We ran CCSD(T)//ωB97X-D3(BJ) on the gas-phase protolysis MoCp(CO)2(NO) + CH3OH → Mo(CH3O)(CO)2(NO) + CpH (remark: the same calculation in ωB97M-V missed its lab check on transition metals' reaction enthalpies) and found that its reaction enthalpy at 298 K is 149.5 kJ/mol.
When an O atom (neighbours Ga at 1.84 Å (which has 4 O), In at 2.09 Å (5 O), In at 2.16 Å (6 O)) in amorphous In-Ga-Zn oxide (In:Ga:Zn = 1:3:2) (defect-free, quenched sample 3, 1 eV broadening, energy scale calibrated to ZnO's measured peak) is calculated with LAK with a full core hole on r²SCAN geometries (remark: such values missed their lab check; a learned potential made the glass), the onset of the O K-edge absorption (where the cross-section reaches 0.25 Mb) is 531.77 eV, the centroid of the O K-edge absorption (over 528 to 548 eV) is 538.62 eV, the peak energy of the O K-edge absorption (1st of 6 peaks) is 533.1 eV, the peak energy of the O K-edge absorption (2nd of 6 peaks) is 535.1 eV, the peak energy of the O K-edge absorption (3rd of 6 peaks) is 537.0 eV and the peak energy of the O K-edge absorption (4th of 6 peaks) is 538.9 eV.
We ran ωB97M-V//ωB97X-D3(BJ) on gaseous Ga(iPr)2 (name: diisopropylgallium) and found that its change in the cation's energy on relaxing from the neutral's geometry is -0.99 eV and its change in the anion's energy on relaxing from the neutral's geometry is -0.34 eV.
When solid Zn(C11H25NPSe)2 (C11H25NPSe has SMILES CC(C)N=P([Se-])(C(C)(C)C)C(C)(C)C) (molecular crystal, space group P21) is calculated with rev-vdW-DF2, the mean Zn-Se bond length is 2.565 Å, the mean Zn-N bond length is 1.983 Å, the shortest intermolecular C-H contact is 2.69 Å, the shortest intermolecular H-H contact is 2.15 Å and the shortest intermolecular C-C contact is 3.40 Å.
When Hf<sub>Be</sub> in wurtzite BeO is calculated with DFT-r2SCAN, the distance from the Hf atom to its nearest neighbour, O (charge +2) is 1.90 Å, the displacement of the Hf atom from the lattice site (charge +2) is 0.15 Å, the distance from the Hf atom to its nearest neighbour, O (charge +1) is 1.94 Å, the displacement of the Hf atom from the lattice site (charge +1) is 0.24 Å, the distance from the Hf atom to its nearest neighbour, O (charge 0) is 2.01 Å and the displacement of the Hf atom from the lattice site (charge 0) is 0.31 Å.
We ran r²SCAN+rVV10 on I-covered Cu(111) at a coverage of 1.5 I atoms/nm², starting from the clean surface (A = 0.66 nm² per surface cell) (remark: from a provisional projection) and found that its mean I-Cu ICOHP (added I bonded to 3 Cu, in an hcp hollow) is -1.15 eV and its mean I-Cu bond order ICOBI (added I bonded to 3 Cu, in an hcp hollow) is 0.19.
We ran r²SCAN on HSE06 geometries on Pt<sub>Si</sub> in alpha-quartz SiO<sub>2</sub> (charge +1, spin 1/2, about C2 symmetry, nucleus: Pt with 4 O at 1.83 to 1.89 Å, part of the defect and with the most spin) (remark: the ground state is unsure) and found that its net spin on the atom (in its Voronoi cell) is 0.424 electrons.
We ran ωB97M-V/C-PCM//B3LYP-D4 on F⁻-mediated splitting of Si(GeH<sub>3</sub>)<sub>2</sub>(OH)-GeH<sub>3</sub> (SiGe model cluster) at its Si–Ge bond under aqueous conditions (3 additional explicit water molecules, 1 M etchant, associative mechanism) (remark: this method missed its lab check; no saddle was found, so a constrained structure stands in for it) and found that its Gibbs energy of the second transition state relative to the separated reactants (Si-Ge breaks, 25 °C) is 31.1 kJ/mol.